Formula	Theory	d_min(P–Ru), adsorbate P to surface Ru [Å]	d_min(P–Al), adsorbate P to surface Al [Å]
phosphorus adatom on the (110) face of RuAl with both aluminum and ruthenium in the terminating layer	rev-vdW-DF2	2.21	2.70